{"compound": "an O vacancy near the interface of Si4O5N2 on Si(001)", "system": "2.7 Å into the amorphous Si4O5N2 from interface 2, at a site bonded to 2 Si", "method": "HSE06", "remark": "one site in one model", "net spin magnetic moment in charge state +1 [μB]": 1, "R_min(Si-Si) across the vacancy (charge +1) [Å]": 4.31, "peak single-atom spin from Hirshfeld population analysis, on Si, in the +1 charge state [μB]": 0.68}